Computed values

r2SCAN run on O-vacancy defect near the interface between Si4O5N2 and Si(001), a-Si4O5N2, 2.7 Å from interface 2, 2-Si-bonded site, EF at Si VBM, chemical potential from the O2 molecule (remark: one site in one model; not checked against measurements) finished: defect formation energy in charge state +1 = 6.77 eV, defect formation energy in charge state 0 = 5.99 eV
RPBE//rev-vdW-DF2 run on CH3CCCCH3 adsorbed on Al/Ni-terminated NiAl(110) (remark: the same calculation in rev-vdW-DF2 missed its lab check) finished: E_form using CH4 gas and H2 gas as references = 6.93 eV